Calculated properties

Within r2SCAN+rVV10, Ag2ZnCl6 in C2, monoclinic is found to have a mass per unit volume of 3.95 g/cm^3, a signed distance to the hull of all other phases (positive above) of 23 meV atom⁻¹, a cohesive energy per atom of 2.60 eV/atom and a DOS at the Fermi level of 0.18 per eV per atom.
Within DFT (PBEsol), CaPt2Ge2 in P4/nmm, tetragonal is found to have a mass per unit volume of 10.35 g/cm^3 and a DOS at the Fermi level of 0.46 per eV per atom.
Within r2SCAN meta-GGA, NaCdF3 in Pnma, orthorhombic is found to have a mass per unit volume of 4.60 g/cm^3, a signed distance to the hull of all other phases (positive above) of 29 meV atom⁻¹ and a cohesive energy per atom of 3.61 eV/atom.
Fe3CrO4(OH)4 in R3m, rhombohedral was studied in r2SCAN+rVV10, where its mass per unit volume equals 4.02 g/cm^3, its signed distance to the hull of all other phases (positive above) equals 60 meV atom⁻¹ and its cohesive energy per atom equals 4.72 eV/atom.
Within r2SCAN+rVV10, KCu2S2 in P42/m, tetragonal is found to have a mass per unit volume of 3.12 g/cm^3, a signed distance to the hull of all other phases (positive above) of 96 meV atom⁻¹, a cohesive energy per atom of 3.68 eV/atom and a DOS at the Fermi level of 0.32 per eV per atom.
Within r2SCAN meta-GGA, Ca4Pd6Ge7 in Im-3m, cubic is found to have a mass per unit volume of 6.66 g/cm^3, a signed distance to the hull of all other phases (positive above) of 51 meV atom⁻¹, a cohesive energy per atom of 4.23 eV/atom and a DOS at the Fermi level of 0.28 per eV per atom.
ScMgGe in Pnma, orthorhombic was studied in r2SCAN meta-GGA, where its mass per unit volume equals 4.02 g/cm^3, its signed distance to the hull of all other phases (positive above) equals 33 meV atom⁻¹, its cohesive energy per atom equals 3.81 eV/atom and its DOS at the Fermi level equals 0.53 per eV per atom.
Within r2SCAN+D4, ICl in P63/m, hexagonal is found to have a mass per unit volume of 3.39 g/cm^3 and a signed distance to the hull of all other phases (positive above) of 65 meV atom⁻¹. In the lab, ICl (α, P21/c) shows a density of 3.85 g/cm³ (273 K).
Na5TiNb3O12 in P3, trigonal was studied in DFT (PBEsol), where its mass per unit volume equals 4.15 g/cm^3.
Ta2NiH in C2/m, monoclinic was studied in r2SCAN meta-GGA, where its mass per unit volume equals 14.49 g/cm^3, its signed distance to the hull of all other phases (positive above) equals -2 meV atom⁻¹, its cohesive energy per atom equals 5.98 eV/atom and its DOS at the Fermi level equals 0.56 per eV per atom.
In3Te4Cl in Cm, monoclinic was studied in r2SCAN+rVV10, where its mass per unit volume equals 5.19 g/cm^3, its signed distance to the hull of all other phases (positive above) equals 17 meV atom⁻¹ and its cohesive energy per atom equals 2.98 eV/atom.
Within r2SCAN meta-GGA, Li2ScCuSb2 in P3m1 is found to have a mass per unit volume of 5.40 g/cm^3, a signed distance to the hull of all other phases (positive above) of 18 meV atom⁻¹, a cohesive energy per atom of 3.38 eV/atom and a DOS at the Fermi level of 0.08 per eV per atom.
Within r2SCAN meta-GGA, Mg2AuAl3 in Cmcm (no spin) is found to have a mass per unit volume of 4.71 g/cm^3, a cohesive energy per atom of 3.12 eV/atom and a DOS at the Fermi level of 0.297 per eV per atom.
CsTlWO4 in C2/c, monoclinic was studied in r2SCAN meta-GGA, where its mass per unit volume equals 6.08 g/cm^3 and its cohesive energy per atom equals 5.22 eV/atom.
TiPd3In2 in P-3m1, trigonal was studied in r2SCAN meta-GGA, where its mass per unit volume equals 9.86 g/cm^3, its signed distance to the hull of all other phases (positive above) equals 6 meV atom⁻¹, its cohesive energy per atom equals 4.23 eV/atom and its DOS at the Fermi level equals 0.40 per eV per atom.
Within r2SCAN meta-GGA, Li3Ni2Si2 in R-3m, rhombohedral is found to have a mass per unit volume of 3.92 g/cm^3, a signed distance to the hull of all other phases (positive above) of -29 meV atom⁻¹, a cohesive energy per atom of 3.77 eV/atom and a DOS at the Fermi level of 0.31 per eV per atom.
Within optB86b-vdW, InSn2Br5 in I4/mcm is found to have a mass per unit volume of 5.18 g/cm^3 and a signed distance to the hull of all other phases (positive above) of -14 meV atom⁻¹.
Rb2BaNb2O7 in C2/m, monoclinic was studied in r2SCAN meta-GGA, where its mass per unit volume equals 5.41 g/cm^3, its signed distance to the hull of all other phases (positive above) equals -31 meV atom⁻¹ and its cohesive energy per atom equals 5.88 eV/atom.
Sc2Ag2C in P-3m1, trigonal was studied in r2SCAN meta-GGA, where its mass per unit volume equals 6.03 g/cm^3, its signed distance to the hull of all other phases (positive above) equals 60 meV atom⁻¹, its cohesive energy per atom equals 4.64 eV/atom and its DOS at the Fermi level equals 0.34 per eV per atom.
Rb2MoSe4 in P21/m, monoclinic was studied in r2SCAN+rVV10, where its mass per unit volume equals 4.21 g/cm^3 and its cohesive energy per atom equals 3.61 eV/atom.
Within r2SCAN+rVV10, RbZnScTe3 in Cmcm, orthorhombic is found to have a mass per unit volume of 5.04 g/cm^3, a signed distance to the hull of all other phases (positive above) of -13 meV atom⁻¹ and a cohesive energy per atom of 3.55 eV/atom.
Within r2SCAN+rVV10, Tl2GeF6 in P-3m1, trigonal is found to have a mass per unit volume of 7.18 g/cm^3, a signed distance to the hull of all other phases (positive above) of -62 meV atom⁻¹ and a cohesive energy per atom of 4.06 eV/atom.
NaCa2Rh2H9 in P-3m1, trigonal was studied in DFT (PBEsol), where its mass per unit volume equals 3.91 g/cm^3 and its DOS at the Fermi level equals 0.20 per eV per atom.
Within r2SCAN meta-GGA, LiNiAl2 in Fm-3m is found to have a mass per unit volume of 4.00 g/cm^3, a signed distance to the hull of all other phases (positive above) of -17 meV atom⁻¹, a cohesive energy per atom of 3.83 eV/atom and a DOS at the Fermi level of 0.24 per eV per atom.
LaYAg2 in P4/mmm, tetragonal was studied in r2SCAN meta-GGA, where its mass per unit volume equals 7.18 g/cm^3, its signed distance to the hull of all other phases (positive above) equals 6 meV atom⁻¹, its cohesive energy per atom equals 3.74 eV/atom and its DOS at the Fermi level equals 0.69 per eV per atom.
ZrNiCuSn in F-43m, cubic was studied in r2SCAN meta-GGA, where its mass per unit volume equals 8.71 g/cm^3, its signed distance to the hull of all other phases (positive above) equals 195 meV atom⁻¹, its cohesive energy per atom equals 4.74 eV/atom and its DOS at the Fermi level equals 0.35 per eV per atom.
RbAuTe in Pmma was studied in r2SCAN+rVV10, where its mass per unit volume equals 6.41 g/cm^3 and its cohesive energy per atom equals 3.12 eV/atom.
Within rev-vdW-DF2, orthorhombic SrCuO2 is found to have a mass per unit volume of 5.30 g/cm^3, a signed distance to the hull of all other phases (positive above) of 10 meV atom⁻¹ and a DOS at the Fermi level of 0.18 per eV per atom. As measured, SrCuO2 (Cmcm) has a density of 5.32 g/cm³ (single crystal, X-ray density).
Nb2AsP in P-6m2, hexagonal was studied in DFT (PBEsol), where its mass per unit volume equals 7.41 g/cm^3 and its DOS at the Fermi level equals 0.20 per eV per atom.
Cu2GeS3 in Cmc21 was studied in r2SCAN meta-GGA, where its mass per unit volume equals 4.48 g/cm^3, its signed distance to the hull of all other phases (positive above) equals 16 meV atom⁻¹ and its cohesive energy per atom equals 3.82 eV/atom. Experimentally, Cu2GeS3 (tetragonal) has a density of 4.46 g/cm³ (experimental, not X-ray).
Pd2AuH2 in I4/mmm, tetragonal was studied in r2SCAN meta-GGA, where its mass per unit volume equals 13.03 g/cm^3, its signed distance to the hull of all other phases (positive above) equals 56 meV atom⁻¹, its cohesive energy per atom equals 3.30 eV/atom and its DOS at the Fermi level equals 0.19 per eV per atom.
La2Rh2Cd in P4/mbm, tetragonal was studied in r2SCAN+rVV10, where its mass per unit volume equals 8.65 g/cm^3, its cohesive energy per atom equals 4.94 eV/atom and its DOS at the Fermi level equals 0.684 per eV per atom.